Calculated properties

PBE+D3(BJ) gives a sheet of NbWS4 (space group Pm) (1 layer) a work function of 5.88 eV. WC gives the (100) surface of HfSiS (space group P4/nmm) (5.3 Å film) a work function of 4.31 eV. DFT (r2SCAN) gives the Ir2TaZrSi2 (100) surface (space group Pmn2_1) (slab thickness = 7.8 Å) a work function of 4.57 eV. DFT (LDA) predicts that the (010) surface of NbWMo (space group Fmm2) (6.7 Å film) has a work function of 4.94 eV. r2SCAN+SOC predicts that a (100) film of Pd2GaSb (about 7 Å thick (on the ordered crystal's own axes)) has a work function of 4.64 eV. DFT (PBEsol) predicts that the NiPtFe (11-20) surface (space group P3m1) (slab thickness = 5.3 Å) has a work function of 4.79 eV. DFT (PBEsol) gives the B2 FeTi (110) surface (slab thickness = 12.4 Å) a work function of 4.51 eV. DFT (PBE) predicts that the half-Heusler PtTiGe (110) surface (slab thickness = 6.2 Å) has a work function of 4.09 eV.